Calculated properties

HSE06-D3(BJ)//r2SCAN+rVV10 predicts that the reaction Al* + 3 F* + HBr(g) → Al vacancy + AlF2Br(g) + HF(g) at a top Al atom (originally bonded to 3 F and 3 O) on fluorinated α-phase Al$_2$O$_3$(0001) with 10.2 F per square nanometre (1.37 nm² cell of a rebuilt version of the surface) (remark: r2SCAN+rVV10 missed its lab check on which materials etch; the starting site has a lower form; the surface has many rebuilt forms, and lower ones may exist) has an energy of the overall reaction per atom removed of 4.68 eV.
rev-vdW-DF2//r2SCAN+rVV10 predicts that the reaction Al* + 3 F* + 3 H2(g) → AlH3(g) + 3 HF(g) at the added Al atom (originally bonded to 5 F) on α-AlF$_3$(01$\bar{1}$2) + 1 AlF$_3$ (1.92 nm² slab cell) (remark: r2SCAN+rVV10 missed its lab check on which materials etch) has an energy of the overall reaction per atom removed of 7.96 eV.
ωB97M-V//r2SCAN+rVV10 predicts that the reaction Zr* + 4 F* + 3 CH3OH(g) → Zr vacancy + ZrF(OCH3)3(g) + 3 HF(g) at a top Zr atom (originally bonded to 6 F) on β-ZrF$_4$ (100) surface (1.54 nm² slab cell) (remark: r2SCAN+rVV10 missed its lab check on which materials etch) has an energy of the overall reaction per atom removed of 4.78 eV.